Task: estimate the DFT-r2SCAN result for Tm6Zn23 [Fm-3m, No. 225].
Answer: mean linear thermal expansion coefficient at 300 K within the full quasi-harmonic approximation (r2SCAN) 18.5 ×10⁻⁶ K⁻¹, percentage of the positive CTE contribution offset by negative-Grüneisen modes at 300 K (r2SCAN) 0.0 % and Eα² at 300 K (Young's modulus E, mean linear CTE α from r2SCAN) 35.7 J/(m³ K²)

Q: What does DFT-r2SCAN give for K4OBr2 [I4/mmm, No. 139]?
A: The mean linear thermal expansion coefficient at 300 K within the full quasi-harmonic approximation (r2SCAN) is 51.4 ×10⁻⁶ K⁻¹, the r²SCAN percentage of the remaining modes' thermal expansion offset at 300 K by modes that stiffen with increasing volume is 0.0 % and the adiabatic compression heating coefficient at 300 K calculated with the r²SCAN functional is 26.4 K/GPa.

Task: estimate the DFT-r2SCAN result for CaSiP2 [P2_12_12_1, No. 19].
Answer: mean linear thermal expansion coefficient at 300 K within the full quasi-harmonic approximation (r2SCAN) 8.5 ×10⁻⁶ K⁻¹, percentage of the positive CTE contribution offset by negative-Grüneisen modes at 300 K (r2SCAN) 4 % and coefficient of linear thermal expansion α along the lowest-expansion axis (300 K, r²SCAN) 7.6 ×10⁻⁶ K⁻¹

Q: What does DFT-r2SCAN give for BaTb2O4 [Pnma, No. 62]?
A: The mean linear thermal expansion coefficient at 300 K within the full quasi-harmonic approximation (r2SCAN) is 10.0 ×10⁻⁶ K⁻¹ and the percentage of the positive CTE contribution offset by negative-Grüneisen modes at 300 K (r2SCAN) is 0.0 %.

Q: What does DFT-r2SCAN give for monoclinic NiP2 [C2/c, No. 15]?
A: The mean linear thermal expansion coefficient at 300 K within the full quasi-harmonic approximation (r2SCAN) is 4.1 ×10⁻⁶ K⁻¹ and the percentage of the positive CTE contribution offset by negative-Grüneisen modes at 300 K (r2SCAN) is 13 %.

Q: What does r2SCAN, fully quasi-harmonic give for MgAl2S4 [I-4, No. 82]?
A: The mean linear thermal expansion coefficient at 300 K within the full quasi-harmonic approximation (r2SCAN) is 6.3 ×10⁻⁶ K⁻¹.

Task: estimate the r2SCAN, fully quasi-harmonic result for BaGeF6 [R-3m, No. 166].
Answer: mean linear thermal expansion coefficient at 300 K within the full quasi-harmonic approximation (r2SCAN) 23.6 ×10⁻⁶ K⁻¹

Task: estimate the DFT-r2SCAN result for AlTaO4 [C2/m].
Answer: mean linear thermal expansion coefficient at 300 K within the full quasi-harmonic approximation (r2SCAN) 3.4 ×10⁻⁶ K⁻¹ and r²SCAN percentage of the remaining modes' thermal expansion offset at 300 K by modes that stiffen with increasing volume 12 %

Task: estimate the DFT-r2SCAN result for SrCaTl6 [P4/mmm].
Answer: mean linear thermal expansion coefficient at 300 K within the full quasi-harmonic approximation (r2SCAN) 48.4 ×10⁻⁶ K⁻¹ and r²SCAN percentage of the remaining modes' thermal expansion offset at 300 K by modes that stiffen with increasing volume 0.0 %

Task: estimate the DFT-r2SCAN result for Ti3Mo2Si3C [P6_3/mcm, No. 193].
Answer: mean linear thermal expansion coefficient at 300 K within the full quasi-harmonic approximation (r2SCAN) 6.9 ×10⁻⁶ K⁻¹ and r²SCAN percentage of the remaining modes' thermal expansion offset at 300 K by modes that stiffen with increasing volume 0.0 %

Q: What does DFT-r2SCAN give for Cu2Al2Si3P7 [C2, No. 5]?
A: The mean linear thermal expansion coefficient at 300 K within the full quasi-harmonic approximation (r2SCAN) is 4.9 ×10⁻⁶ K⁻¹ and the percentage of the positive CTE contribution offset by negative-Grüneisen modes at 300 K (r2SCAN) is 11 %.

Task: estimate the r2SCAN, fully quasi-harmonic result for Ca2Si [Fm-3m, No. 225].
Answer: mean linear thermal expansion coefficient at 300 K within the full quasi-harmonic approximation (r2SCAN) 14.2 ×10⁻⁶ K⁻¹